PBE gives AuZn2Ga2 (Ccc2) (-1% biaxial strain in the (010) plane) a volume of 18.0 Å³ per atom.